{"formula": "a Ge dangling bond (backed by two Si and one Ge) with added OH near the interface of SiO2 on relaxed Si0.5Ge0.5(001)", "case": "0.5 Å into the Si0.5Ge0.5 from interface 2", "xc": "HSE06", "remark": "one site in one model; the site was built around H, so may be tight; a lower structure may be missing; not checked against measurements", "passivation reaction energy (negative if exothermic) exchanging atoms with O2 molecules and H2 molecules (Fermi level at mid-gap of Si0.5Ge0.5) [eV]": -3.01, "passivation reaction energy (negative if exothermic) from H2O, releasing 1/2 H2 (Fermi level at mid-gap of Si0.5Ge0.5) [eV]": -0.39}